Simulation summary

Ti<sub>2</sub>SeTe<sub>3</sub> (P2<sub>1</sub>/m, no. 11), lattice parameters set to Mo<sub>2</sub>SeTe<sub>3</sub> values
functional: r2SCAN+D3(BJ)
average nearest-neighbor distance ⟨d<sub>NN</sub>⟩: 2.650 Å
average Ti-site bond length (8 nearest neighbors): 2.867 Å

SbB7N8 (P-6m2), on the lattice of AlB7N8
functional: r2SCAN+D3(BJ)
average nearest-neighbor distance ⟨d<sub>NN</sub>⟩: 1.502 Å
average Sb-site bond length (3 nearest neighbors): 1.502 Å

PbSiGe<sub>2</sub> (P-4m2, no. 115), applied [100]–[001] shear of +1.5%
functional: PBEsol
average nearest-neighbor distance ⟨d<sub>NN</sub>⟩: 2.507 Å
smallest first-neighbour distance of germanium: 2.450 Å
first-shell Ge bond distance (max.): 2.683 Å

SnSiSSe<sub>3</sub>, freestanding sheet, biaxially strained in plane by +2.4%
functional: r2SCAN
average nearest-neighbor distance ⟨d<sub>NN</sub>⟩: 2.508 Å
height difference Δz between the highest and lowest atoms: 3.018 Å
smallest first-neighbour distance of tin: 2.619 Å
first-shell Sn bond distance (max.): 2.716 Å

GaB3N2P2 (P3m1), on the lattice of AlB3N2P2
functional: rev-vdW-DF2
average nearest-neighbor distance ⟨d<sub>NN</sub>⟩: 1.767 Å
average Ga-site bond length (3 nearest neighbors): 1.767 Å

GeZrO<sub>4</sub> (P4/mmm, no. 123), lattice parameters set to HfZrO<sub>4</sub> values
functional: PBEsol
average nearest-neighbor distance ⟨d<sub>NN</sub>⟩: 2.167 Å
average Ge-site bond length (8 nearest neighbors): 2.158 Å

ScAlBN<sub>3</sub> (P3m1, no. 156), lattice parameters set to GaAlBN<sub>3</sub> values
functional: PBE
average nearest-neighbor distance ⟨d<sub>NN</sub>⟩: 1.721 Å
average Sc-site bond length (4 nearest neighbors): 1.974 Å

Zr<sub>3</sub>Si<sub>2</sub> (P4/mbm, no. 127), lattice parameters set to La<sub>3</sub>Si<sub>2</sub> values
functional: r2SCAN
average nearest-neighbor distance ⟨d<sub>NN</sub>⟩: 2.959 Å
mean distance between the Zr site and its first-shell neighbors: 3.215 Å

HoOs<sub>2</sub>Pb<sub>2</sub> (I4/mmm, no. 139), lattice parameters set to HoOs<sub>2</sub>Sn<sub>2</sub> values
functional: PBEsol
average nearest-neighbor distance ⟨d<sub>NN</sub>⟩: 2.754 Å
average Pb-site bond length (5 nearest neighbors): 2.615 Å

rock-salt TaC (Fm-3m), -3% uniaxial strain along [111], other dimensions held
functional: PBEsol
average nearest-neighbor distance ⟨d<sub>NN</sub>⟩: 2.199 Å
smallest first-neighbour distance of tantalum: 2.199 Å
first-shell Ta bond distance (max.): 2.199 Å

PtPdNi<sub>2</sub> (C2/m, no. 12), uniaxial strain ∥ [100]: +2%, transverse dimensions constant
functional: PBEsol
average nearest-neighbor distance ⟨d<sub>NN</sub>⟩: 2.612 Å
smallest first-neighbour distance of palladium: 2.635 Å
first-shell Pd bond distance (max.): 2.667 Å

B20 CoSi (P213), +3% biaxial strain in the (001) plane, other dimensions held
functional: PBE
average nearest-neighbor distance ⟨d<sub>NN</sub>⟩: 2.338 Å
smallest first-neighbour distance of cobalt: 2.338 Å
first-shell Co bond distance (max.): 2.787 Å

Zn4SnSiO8 (C2/m), on the lattice of Cd4SnSiO8
functional: PBEsol
average nearest-neighbor distance ⟨d<sub>NN</sub>⟩: 1.971 Å
mean distance between the Zn site and its first-shell neighbors: 2.215 Å

HfTi5N6 (P2/m), -3.6% biaxial strain in the (001) plane, other dimensions held
functional: PBEsol
average nearest-neighbor distance ⟨d<sub>NN</sub>⟩: 2.055 Å
smallest first-neighbour distance of hafnium: 2.127 Å
first-shell Hf bond distance (max.): 2.135 Å

Ga<sub>4</sub>Al<sub>3</sub>N<sub>4</sub>As<sub>3</sub> (Cm, no. 8), lattice parameters set to Ga<sub>4</sub>Al<sub>3</sub>N<sub>4</sub>P<sub>3</sub> values
functional: PBEsol
average nearest-neighbor distance ⟨d<sub>NN</sub>⟩: 2.007 Å
average As-site bond length (4 nearest neighbors): 2.357 Å

AuAsPF (P3m1, no. 156), lattice parameters set to AuSbPF values
functional: PBE+D3(BJ)
average nearest-neighbor distance ⟨d<sub>NN</sub>⟩: 2.328 Å
average As-site bond length (4 nearest neighbors): 2.382 Å

LaPb<sub>3</sub> (Pm-3m, no. 221), lattice parameters set to LaSn<sub>3</sub> values
functional: PBE
average nearest-neighbor distance ⟨d<sub>NN</sub>⟩: 3.404 Å
average Pb-site bond length (12 nearest neighbors): 3.404 Å

NiGaZn2 (P4/mmm), +1.5% biaxial strain in the (001) plane, other dimensions held
functional: PBE
average nearest-neighbor distance ⟨d<sub>NN</sub>⟩: 2.597 Å
smallest first-neighbour distance of nickel: 2.536 Å
first-shell Ni bond distance (max.): 2.782 Å

SnS (Fm-3m, no. 225), lattice parameters set to SnSe values
functional: r2SCAN
average nearest-neighbor distance ⟨d<sub>NN</sub>⟩: 3.004 Å
average S-site bond length (6 nearest neighbors): 3.004 Å

TiTaNbAl<sub>9</sub> (Fmm2, no. 42), applied [001]–[010] shear of +4.5%
functional: r2SCAN
average nearest-neighbor distance ⟨d<sub>NN</sub>⟩: 2.693 Å
smallest first-neighbour distance of tantalum: 2.707 Å
first-shell Ta bond distance (max.): 2.924 Å

delafossite PdCrO<sub>2</sub>, applied [0001]–[1-100] shear of +3.6%
functional: PBE
remark: not the ground state
average nearest-neighbor distance ⟨d<sub>NN</sub>⟩: 1.993 Å
smallest first-neighbour distance of chromium: 1.981 Å
first-shell Cr bond distance (max.): 1.989 Å

MgCdPb<sub>2</sub>O<sub>4</sub> (Pm, no. 6), applied [001]–[010] shear of +3.6%
functional: PBE
average nearest-neighbor distance ⟨d<sub>NN</sub>⟩: 2.104 Å
smallest first-neighbour distance of oxygen: 1.941 Å
first-shell O bond distance (max.): 2.371 Å

TaGeSi (Fdd2, no. 43), uniaxial strain ∥ [100]: +1.5%, transverse dimensions constant
functional: r2SCAN
average nearest-neighbor distance ⟨d<sub>NN</sub>⟩: 2.574 Å
smallest first-neighbour distance of silicon: 2.542 Å
first-shell Si bond distance (max.): 3.320 Å

Pd<sub>3</sub>In<sub>2</sub> (R-3m, no. 166), lattice parameters set to Li<sub>3</sub>In<sub>2</sub> values
functional: PBE
average nearest-neighbor distance ⟨d<sub>NN</sub>⟩: 2.755 Å
mean distance between the Pd site and its first-shell neighbors: 2.963 Å

NaMgAs (P4/nmm, no. 129), +2.4% (001) biaxial strain, out-of-plane dimension fixed
functional: PBE
average nearest-neighbor distance ⟨d<sub>NN</sub>⟩: 2.825 Å
smallest first-neighbour distance of magnesium: 2.729 Å
first-shell Mg bond distance (max.): 2.729 Å

Sr2FeNbO6 (P4/mmm), on the lattice of Ba2FeNbO6
functional: r2SCAN
average nearest-neighbor distance ⟨d<sub>NN</sub>⟩: 2.142 Å
average Sr-site bond length (12 nearest neighbors): 2.886 Å

BiNbO<sub>4</sub> (P2/m, no. 10), lattice parameters set to BiVO<sub>4</sub> values
functional: PBEsol
average nearest-neighbor distance ⟨d<sub>NN</sub>⟩: 2.001 Å
average Nb-site bond length (6 nearest neighbors): 1.975 Å

PtSeTe, freestanding sheet
functional: PBEsol
average nearest-neighbor distance ⟨d<sub>NN</sub>⟩: 2.578 Å
height difference Δz between the highest and lowest atoms: 2.671 Å
a-axis length: 3.838 Å
average Pt-site bond length (6 nearest neighbors): 2.587 Å

RuFeBr<sub>6</sub>, freestanding sheet, biaxially strained in plane by +0.8%
functional: PBEsol
remark: doubtful
average nearest-neighbor distance ⟨d<sub>NN</sub>⟩: 2.477 Å
height difference Δz between the highest and lowest atoms: 2.821 Å
smallest first-neighbour distance of bromine: 2.471 Å
first-shell Br bond distance (max.): 2.520 Å

TaWMo2Se8 (Cm), +2.25% uniaxial strain along [001], other dimensions held
functional: PBE+D3(BJ)
average nearest-neighbor distance ⟨d<sub>NN</sub>⟩: 2.547 Å
smallest first-neighbour distance of molybdenum: 2.540 Å
first-shell Mo bond distance (max.): 2.562 Å

Be<sub>2</sub>LiZnAl<sub>2</sub> (Pm, no. 6), lattice parameters set to Be<sub>2</sub>CuZnAl<sub>2</sub> values
functional: PBE
average nearest-neighbor distance ⟨d<sub>NN</sub>⟩: 2.310 Å
average Li-site bond length (11 nearest neighbors): 2.529 Å

LiSbS<sub>2</sub> (C2/c, no. 15)
functional: PBEsol
remark: doubtful
average nearest-neighbor distance ⟨d<sub>NN</sub>⟩: 2.606 Å
smallest first-neighbour distance of antimony: 2.586 Å
first-shell Sb bond distance (max.): 2.791 Å